Ta4Cu3 (P6/mmm) by DFT-HSE06 -> elastic modulus C33 376.6 GPa, elastic modulus C44 67.66 GPa, Poisson's ratio (Voigt–Reuss–Hill average) 0.301, longitudinal wave speed cL in a polycrystal 4.667 km s⁻¹, polycrystalline transverse sound velocity 2.490 km s⁻¹, θD^el 333.4 K